a mean-field microkinetic model on r²SCAN+rVV10//rev-vdW-DF2 (worse than guessing on published processes) gives plasma-free ALD of Rh metal on Rh(111) by successive pulses of RhH(CO)₄, O₂ and H₂ (doses: 10 Pa for 2 s then 100 Pa for 10 s then 100 Pa for 10 s, with 5 s purges) (remark: this model missed its lab check; the model has no sink for the precursor's carbon, so any that stays limits growth; no sign that the precursor is stable; the slab's lower magnetic state isn't used) a top of the ALD temperature window over a 50 to 400 °C sweep of 100 °C. a mean-field microkinetic model on r²SCAN+rVV10//rev-vdW-DF2 (worse than guessing on published processes) predicts that Ir thermal ALD (Ir(EtCp)(CHD)/purge/NH₃/purge/H₂/purge) on Ir(111) (doses: 10 Pa for 2 s then 100 Pa for 10 s then 100 Pa for 10 s, with 5 s purges, chd: 1,3-cyclohexadiene) (remark: this model missed its lab check; the model has no sink for the precursor's carbon, so any that stays limits growth; no sign that the precursor is stable) has a top of the ALD temperature window over a 50 to 400 °C sweep of 400 °C. a mean-field microkinetic model on optB88-vdW//rev-vdW-DF2 (worse than guessing on published processes) predicts that Mo thermal ALD on Mo(110) with a CpMoH(CO)3–H₂O₂ pulse sequence (doses: 10 Pa for 2 s then 100 Pa for 10 s, with 5 s purges) (remark: this model missed its lab check; the model has no sink for the precursor's carbon, so any that stays limits growth; no sign that the precursor is stable; saturation is unsure, as dense layers rebuild the surface) has a top of the ALD temperature window over a 50 to 400 °C sweep of 400 °C. a mean-field microkinetic model on optB88-vdW//rev-vdW-DF2 (worse than guessing on published processes) gives [RuCl₂(CO)₃]2 + Si₂H₆ thermal ALD of Ru on an Ru(0001) substrate (doses: 10 Pa for 2 s then 100 Pa for 10 s, with 5 s purges) (remark: this model missed its lab check; the model has no sink for the precursor's carbon, so any that stays limits growth; no sign that the precursor is stable; some by-products' volatility is assumed) a top of the ALD temperature window over a 50 to 400 °C sweep of 375 °C.